DFT results

MACE-MPA-0 (machine-learned potential) predicts that tetragonal ordered In$_{0.75}$Ga$_{0.25}$S in I$\bar{4}$2m, tetragonal (remark: without LO-TO splitting) has an ω$_{max}$(Γ) of 337 cm^-1.
DFT-PBE predicts that orthorhombic Hf$_{2}$CSi in Pmmn, orthorhombic (at 3 GPa) has a V/N of 15.5 Å3/atom.
DFT-r2SCAN predicts that trigonal lanthanum yttrium oxide in P$\bar{3}$m1, trigonal (+0.5% biaxial strain in the (10-10) plane) has a lowest optical-branch frequency at the BZ center (negative for an imaginary mode) of 69.65 cm^-1.
DFT-PBEsol gives tetragonal La$_{2}$NiSiSe$_{6}$ in P4/mmm, tetragonal (on the lattice of La2NiSiS6) a DOS near E$_{F}$ (about ±0.2 eV) of 0.382 states/eV per atom.
PW91 predicts that K3SbTe4 in R3c has an electron band mass of 0.45 m₀.
DFT (LDA) gives PtPdTeSe3 in Pc (+1% biaxial strain in the (001) plane) a DOS near E$_{F}$ (about ±0.4 eV) of 0.275 states/eV per atom.
DFT (LDA) predicts that GdRu2 in Fd-3m (+2.4% biaxial strain in the (001) plane) has a DOS near E$_{F}$ (about ±0.2 eV) of 1.107 states/eV per atom, a spin polarization ratio near the Fermi energy of 12.14 %, a largest local magnetic moment (spin contribution) of 6.784 μB, an energy relative to the unstrained structure of 5.882 meV atom⁻¹ and a ⟨σ$_{∥}$⟩ (tension positive) of 2.327 GPa.
GW (G0W0 from PBEsol) predicts that trigonal ordered Ga$_{0.5}$Al$_{0.5}$N in P3m1, trigonal (+2% uniaxial strain along [11-20], other dimensions held) has a calculated minimum direct energy gap of 4.108 eV.